DFT results

DFT-PBEsol predicts that TiBiO3 (#160) has a near-Fermi-level density of states (DOS, window half-width ≈ 0.4 eV) of 0.545 states/eV per atom and a highest Γ-point phonon frequency of the simulation cell of 766.1 1/cm. DFT-PBE predicts that AlCu (P4/mmm) has a near-Fermi-level density of states (DOS, window half-width ≈ 0.4 eV) of 0.327 states/eV per atom and an energy difference ΔE with respect to the R-3m ordered configuration of -29.46 meV per atom. WC predicts that NbTiSi4 (#11) has a near-Fermi-level density of states (DOS, window half-width ≈ 0.4 eV) of 0.434 states/eV per atom. DFT (LDA) predicts that HfZrTa3NbC6 (Cm) has a near-Fermi-level density of states (DOS, window half-width ≈ 0.4 eV) of 0.305 states/eV per atom.